First-principles data

r2SCAN+rVV10 run on fivefold site of GaF3(01-12), reaction Ga* + CH3CN(g) → Ga(CH3CN)* at a top Ga atom (originally bonded to 5 F), A = 2.01 nm² per surface cell (remark: not checked against measurements) finished: reaction energy of the ligand's uptake = -1.90 eV